Computed values

| compound | space group | case | method | remark | result |
|---|---|---|---|---|---|
| TiSiO4 | F-43m | on the lattice of ZrSiO4 | PBEsol | - | bulk modulus B 65 GPa |
| Ga2InN3 | Immm | - | HSE03 | - | calculated E<sub>g</sub> 1.57 eV |
| Sn<sub>2</sub>PtS<sub>3</sub>Se<sub>3</sub> | - | atomically thin sheet | PBE0@PBE | doubtful | IP 6.58 eV |
| PbZnS2 | P3m1 | - | rev-vdW-DF2 | - | volume per atom 26.1 A^3/atom |